Computed values

## Σ5(210) grain boundary in rhodium with phosphorus segregated to interstitial site 1
PET-MAD (a learned potential, grain ang: 18, relaxed ang: 12) results
average segregation energy per defect: -2.37 eV
grain boundary energy (GBE): -0.962 J/m^2
excess volume per unit area: 0.856 Å

## Σ3(111) grain boundary in Cu with a vacancy at the compressed site (3-fold supercell)
PET-MAD (a learned potential) results
average segregation energy per defect: -0.0189 eV
excess volume per unit area: 0.521 Å

## a Σ27(115) grain boundary in Rh with C in hole 1 and F in hole 2 and F for its roomy atom
PET-MAD (a learned potential) results
average segregation energy per defect: -1.65 eV
grain boundary energy (GBE): -2.95 J/m^2
excess volume per unit area: 1.77 Å

## S-doped Ru (10-14) GB (substitutional, loose site)
PET-MAD (a learned potential) results
average segregation energy per defect: -0.474 eV
grain boundary energy (GBE): 1.27 J/m^2
excess volume per unit area: 0.780 Å

## Σ5(210) Mo GB with S_Mo at the compressed site
PET-MAD (a learned potential) results
average segregation energy per defect: -1.91 eV
grain boundary energy (GBE): 0.566 J/m^2
excess volume per unit area: 0.852 Å

## Σ5(210) Cu GB with S_i at site 1 and S_Cu at the loose site
PET-MAD (a learned potential) results
average segregation energy per defect: -0.996 eV
excess volume per unit area: 2.79 Å

## Σ5(210) grain boundary in rhodium with boron segregated to interstitial site 1
DFT-r2SCAN results
average segregation energy per defect: -1.13 eV
grain boundary energy (GBE): 0.356 J/m^2
excess volume per unit area: 0.542 Å
specific grain boundary resistance: 0.3778 fΩ m²

## a (11-21) grain boundary in Ru with B in hole 1 and B in hole 2 and B in hole 3
PET-MAD (a learned potential) results
average segregation energy per defect: -1.09 eV
excess volume per unit area: 1.02 Å

## a Σ7(123) grain boundary in W with O in hole 2
PET-MAD (a learned potential) results
average segregation energy per defect: -3.47 eV
excess volume per unit area: 0.459 Å

## Σ11(113) grain boundary in Rh with P at interstitial site 1 and H at interstitial site 2
PET-MAD (a learned potential) results
average segregation energy per defect: -0.652 eV
grain boundary energy (GBE): -1.31 J/m^2
excess volume per unit area: 1.31 Å

## Σ3(111) grain boundary in Cu with O in hole 1 and its roomy atom taken out and S for its tight atom, in a 4-fold cell
r2SCAN (on a learned potential's structure, mesh ang: 32) results
average segregation energy per defect: -0.687 eV
grain boundary energy (GBE): -0.625 J/m^2

## Σ5(210) boundary in cobalt with S occupying interstice 1 and H occupying interstice 3
PET-OMATPES (a learned potential) results
average segregation energy per defect: -1.14 eV
grain boundary energy (GBE): -1.14 J/m^2
excess volume per unit area: 0.892 Å

## Co Σ11(113) grain boundary with H at interstitial site 1
PET-OMATPES (a learned potential) results
average segregation energy per defect: -0.144 eV
grain boundary energy (GBE): 0.356 J/m^2
excess volume per unit area: 0.176 Å

## Σ3(111) Mo bicrystal with O inserted at grain-boundary interstitial site 1 (2× supercell)
PET-MAD (a learned potential) results
average segregation energy per defect: -2.14 eV
excess volume per unit area: 0.315 Å

## Σ7 twist (111) grain boundary in Cu with C in hole 1 and C for its roomy atom
PET-MAD (a learned potential) results
average segregation energy per defect: -0.805 eV
grain boundary energy (GBE): -0.296 J/m^2
excess volume per unit area: 0.399 Å

## O-decorated Ru (10-14) grain boundary (interstitial sites 1 and 3 occupied)
PET-MAD (a learned potential) results
average segregation energy per defect: -1.64 eV
grain boundary energy (GBE): -0.339 J/m^2
excess volume per unit area: 0.596 Å